First-principles data

## monoclinic HfO2 in #14, W incorporated on the Hf sublattice, charge -2, spin 1, about C1 symmetry, nucleus: O with 2 Hf at 2.01 to 2.04 Å and 1 W at 2.05 Å, 2.05 Å from the atom with the most spin
hybrid DFT (HSE06) results
remark: this charge is never the stable one
¹⁷O HFC principal value A_ii (lowest in magnitude): -3.70 MHz
¹⁷O A-tensor eigenvalue of intermediate magnitude: 4.51 MHz
largest-magnitude principal value of the ¹⁷O hyperfine tensor: -9.99 MHz
core contribution to the ¹⁷O Fermi contact term: 3.73 MHz

## HfZrO4 in #7, complex of N incorporated on the O sublattice and a vacancy on the O sublattice, polar orthorhombic phase, Hf and Zr in alternate (001) planes, charge 0, spin 1/2, on the O site with 1 Hf and 2 Zr at a mean 2.11 Å and the O site with 2 Hf and 2 Zr at a mean 2.19 Å, about C1 symmetry, nucleus: O with 2 Zr at 2.14 to 2.16 Å and 2 Hf at 2.14 to 2.28 Å, 2.16 Å from the atom with the most spin
hybrid DFT (HSE06) results
¹⁷O HFC principal value A_ii (lowest in magnitude): -12.9 MHz
¹⁷O A-tensor eigenvalue of intermediate magnitude: -13.0 MHz
largest-magnitude principal value of the ¹⁷O hyperfine tensor: -19.2 MHz
core contribution to the ¹⁷O Fermi contact term: 1.38 MHz